Computed values

* triclinic C4H9NO2S in P-1: r2SCAN+rVV10 mean Bader basin volume (C) 6.9 Å³, mean Bader basin volume (H) 4.8 Å³, mean Bader basin volume (O) 15.7 Å³, mean Bader basin volume (N) 12.6 Å³, mean Bader basin volume (S) 28.3 Å³
* tetragonal BaBeAsH in P4/nmm: r²SCAN electron density of states mass 0.46 m_e, effective density of conduction states at 300 K 7.8e+18 per cm³, distance to the next conduction band 0.16 eV, hole mass 0.84 m_e, hole density of states mass 2.8 m_e, effective density of valence states at 300 K 1.2e+20 per cm³
* BaZnF6 in R-3m: r2SCAN shifted to the HSE06 gap refractive index at 589 nm (across c) 2.77, refractive index at 589 nm (along c) 3.11
* orthorhombic AgBiZrS4 in Imma: r²SCAN field gradient Vzz (Zr) -3.93 ×10²¹ V/m², field gradient's asymmetry (Zr) 0.20, quadrupole coupling size (Zr) 16.7 MHz, highest NQR line (Zr) 4.98 MHz